First-principles data

orthorhombic Bi2Te3 (2 0 1) [Pnma, orthorhombic]; r2SCAN+rVV10 (remark: perhaps lowered by a distortion); surface energy per unit area: 0.26 J/m^2
As2SeS2 [R-3m], (11-23) surface; r2SCAN+rVV10 (remark: perhaps lowered by a distortion); surface energy per unit area: 0.20 J/m^2
orthorhombic Ag4Sr2Ba (1 0 7) [Immm, orthorhombic]; r²SCAN; surface energy per unit area: 0.54 J/m^2
Co2CdO4 spinel (3 1 1), spin polarisation off; r2SCAN+U (remark: may be polar); surface energy per unit area: 2.03 J/m^2